Simulation summary

Compound	Case	Method	Remark	Lower bound on log10 of the ratio of uptake rates, Ru(0001) to SnO2, at 150 °C	Lower bound on log10 of the ratio of uptake rates, Ru(0001) to SnO2, at 250 °C	Lower bound on log10 of the ratio of uptake rates, Ru(0001) to SnO2, at 350 °C	Upper limit of log10(R_Ru(0001)/R_SnO2) for uptake at 150 °C	Upper limit of log10(R_Ru(0001)/R_SnO2) for uptake at 250 °C	Upper limit of log10(R_Ru(0001)/R_SnO2) for uptake at 350 °C
bare Ru(0001) versus hydroxylated rutile SnO2(110), with 4.7 terminal OH and 4.7 bridging OH per nm²	initial uptake of tricarbonyl(trimethylenemethane)ruthenium with no inhibitor, precursor pressure at the surface 10 Pa	transition-state theory on optB88-vdW//r2SCAN+rVV10 (no better than guessing on published processes)	r2SCAN+rVV10 missed its lab check on sticking probabilities; first steps on ideal surfaces, not a film's selectivity; the limits are for a further step that takes 1 s or no time; this approach missed its lab check on selectivity; uptake on Ru(0001) may be too high	11.0	9.8	9.0	13.9	13.1	11.6